DFT-LDA run on ordered ZnGa0.5Al1.5O4 (Cm, monoclinic), ε_biax = +1.6% in the (100) plane (remark: doubtful) finished: hole effective mass (harmonic mean over directions) = 1.632 m_0
DFT (PBEsol) run on TiO2 (P3221), +2.4% biaxial strain in the (0001) plane, other dimensions held (remark: doubtful) finished: hole effective mass (harmonic mean over directions) = 1.668 m_0 [expt.: unstrained TiO2 (anatase, I41/amd): hole mass = 0.8 m_e]
GFN1-xTB (tight binding) run on B2NP (P-6m2, hexagonal), under 1 GPa (remark: doubtful: it relaxed to a cell whose proportions differ from the given one's by over 8%) finished: hole effective mass (harmonic mean over directions) = 0.206 m_0
PBE+U run on ordered Sn0.5Si0.5O2 (Cmmm, orthorhombic) finished: hole effective mass (harmonic mean over directions) = 1.433 m_0
DFT (PBEsol) run on Cs2AgYCl6 (Fm-3m, cubic) finished: hole effective mass (harmonic mean over directions) = 0.921 m_0
DFT (PBEsol) run on Na2SiO3 (Cmc21, orthorhombic), ε_biax = -2.4% in the (010) plane (remark: doubtful) finished: hole effective mass (harmonic mean over directions) = 3.128 m_0
DFT (PBE) run on ordered GeS0.25Se0.75 (Pm, monoclinic) finished: hole effective mass (harmonic mean over directions) = 0.597 m_0
DFT (PBEsol) run on ordered SrZr0.5Ti0.5O3 (Amm2, orthorhombic) (remark: doubtful) finished: hole effective mass (harmonic mean over directions) = 1.384 m_0
DFT (PBE) run on ZrMoO5 (Pm), +0.5% biaxial strain in the (010) plane finished: hole effective mass (harmonic mean over directions) = 2.002 m_0, elastic strain energy = 0.450 meV atom⁻¹, average of the two in-plane principal stresses (tension taken as positive) = 1.372 GPa
optB86b-vdW run on ordered In0.25Ga0.75Se0.5S0.5 (P3m1, trigonal) finished: hole effective mass (harmonic mean over directions) = 0.279 m_0
DFT (PBE) run on GeSiS4 (I-4), +3.6% uniaxial strain along [110] (remark: doubtful) finished: hole effective mass (harmonic mean over directions) = 1.431 m_0
DFT-LDA run on double perovskite Cs2AgSbBr6 (Fm-3m) finished: hole effective mass (harmonic mean over directions) = 0.280 m_0
DFT (PBE) run on Lu2GaAlO6 (Cm) (remark: doubtful) finished: hole effective mass (harmonic mean over directions) = 3.576 m_0
DFT (PBEsol) run on Sc3InAl2N6 (Cm, monoclinic) (remark: doubtful) finished: hole effective mass (harmonic mean over directions) = 1.677 m_0
optB88-vdW run on Y3TaO7 (Cmcm), at 8 GPa finished: hole effective mass (harmonic mean over directions) = 1.832 m_0
LAK run on Cd2BiTaO6 (R-3, rhombohedral) (remark: doubtful) finished: hole effective mass (harmonic mean over directions) = 0.745 m_0
DFT-LDA run on MgCd2Zn3O6 (P3m1, trigonal), ε_biax = +2% in the (0001) plane (remark: doubtful: the gap is so narrow that the bands may be inverted) finished: hole effective mass (harmonic mean over directions) = 0.445 m_0
DFT (PBE) run on AlTi2VO8 (I-4, tetragonal) finished: hole effective mass (harmonic mean over directions) = 2.108 m_0
PBE+D3(BJ) run on B4N3P (Pmm2) (remark: doubtful) finished: hole effective mass (harmonic mean over directions) = 0.448 m_0
DFT (PBE) run on ordered Sn0.5Ge0.5HfO4 (Cmm2, orthorhombic) finished: hole effective mass (harmonic mean over directions) = 1.897 m_0
DFT (PBE) run on ScLuAlInO6 (R3, rhombohedral) (remark: doubtful) finished: hole effective mass (harmonic mean over directions) = 2.136 m_0
DFT-LDA run on ordered PbS0.25Se0.25Te0.5 (C2/m, monoclinic) (remark: doubtful) finished: hole effective mass (harmonic mean over directions) = 0.089 m_0
r2SCAN meta-GGA run on Ca3SiSe (Imma, orthorhombic), ε_biax = -3% in the (001) plane finished: hole effective mass (harmonic mean over directions) = 0.645 m_0, elastic strain energy = 8.189 meV atom⁻¹, average of the two in-plane principal stresses (tension taken as positive) = -1.479 GPa
SCAN run on AlBNAs (P-6m2, hexagonal), (0001) plane strained biaxially by +1%, remaining dimensions unchanged finished: hole effective mass (harmonic mean over directions) = 1.018 m_0
DFT (PBEsol) run on CsSbI4 (Cmmm) (remark: doubtful) finished: hole effective mass (harmonic mean over directions) = 1.166 m_0
DFT (PBEsol) run on ordered W0.75Mo0.25O3 (Cm, monoclinic), +2.4% uniaxial strain parallel to [100] (remark: doubtful) finished: hole effective mass (harmonic mean over directions) = 1.668 m_0
DFT-LDA run on TiSiC2 (P63mc) finished: hole effective mass (harmonic mean over directions) = 0.571 m_0
PBEsol+D3(BJ)+SOC run on ordered AlSb0.25As0.75 (P-43m, cubic) finished: hole effective mass (harmonic mean over directions) = 0.178 m_0
DFT (PBEsol) run on Pb2Cd3S4Se (Imm2, orthorhombic), ε_biax = +0.75% in the (001) plane finished: hole effective mass (harmonic mean over directions) = 0.929 m_0, elastic strain energy = 0.222 meV atom⁻¹, average of the two in-plane principal stresses (tension taken as positive) = 0.217 GPa
DFT-LDA run on SnZnSSe (P-6m2) finished: hole effective mass (harmonic mean over directions) = 1.133 m_0
PBE+D3 run on In4Se3S (P-6m2) finished: hole effective mass (harmonic mean over directions) = 0.130 m_0
GLLB-SC run on CdZnTe2 (R3m), -1% uniaxial strain along [11-20] finished: hole effective mass (harmonic mean over directions) = 0.194 m_0